Calculated properties

r²SCAN+rVV10 gives In₂SrBa₂Se₆ (C2/m) a D_calc of 5.00 g/cm³, an energy relative to competing phases of 94 meV per atom and an E_coh of 4.11 eV/atom. DFT (r2SCAN) predicts that Pd₂RuCo₃ (P4mm) has a D_calc of 10.48 g/cm³, an energy relative to competing phases of 80 meV per atom, an E_coh of 4.71 eV/atom and a DOS(E_F) of 0.62 per eV per atom.